DFT results

Within r2SCAN, CsLa₅Ni₁₂Ge₁₂ (cesium lanthanum nickel germanide) (space group P4/mmm) is found to have a net spin moment of 0.00 μB per atom.